Simulation summary

With r2SCAN+rVV10, we obtain for C8H7CuF3N4O4S (Cc, no. 9) an average electron effective mass of 6.30 mₑ.
Calculations on MoO2ICl (Cc) with r2SCAN+rVV10 yield an average electron effective mass of 0.68 mₑ.
Calculations on Ca3Cu2Zn2P4 (P-3m1, no. 164) with r²SCAN yield an average electron effective mass of 0.73 mₑ.
Calculations on SrSnS3 (Pnma, no. 62) with r²SCAN yield an average electron effective mass of 0.66 mₑ.
With r²SCAN, we obtain for RbK(BH4)2 (R-3m, no. 166) an average electron effective mass of 0.63 mₑ.
With r²SCAN, we obtain for Rb3LuF6 (C2/m, no. 12) an average electron effective mass of 0.54 mₑ.
With r2SCAN+rVV10, we obtain for PdSnSe4 (C2/m) an average electron effective mass of 0.52 mₑ.
Calculations on RbThTcN4 (P21/m, no. 11) with r²SCAN yield an average electron effective mass of 1.70 mₑ.
Calculations on K2SeI6 (I4/m, no. 87) with r2SCAN+rVV10 yield an average electron effective mass of 0.62 mₑ.
Calculations on Rb2HoTmS4 (P2/m) with r2SCAN+rVV10 yield an average electron effective mass of 0.53 mₑ.
With r2SCAN+U, we obtain for BaWF7 (P21/m, no. 11) an average electron effective mass of 7.50 mₑ.
Calculations on BaBiO2F (P21/m, no. 11) with r²SCAN yield an average electron effective mass of 1.50 mₑ.